Within HSE06, a pair made of F substituting for O and N substituting for O in ZrSiO4 (space group I4_1/amd) (charge -1, spin 1/2, about Cs symmetry, nucleus: O with 1 Si at 1.61 Å and 2 Zr at 2.15 to 2.18 Å, 2.15 Å from the atom with the most spin) (remark: this charge is never the stable one; the sign means little, as η is near 1) is found to have a C_Q(¹⁷O) of -2.83 MHz and an EFG asymmetry parameter η of 0.93.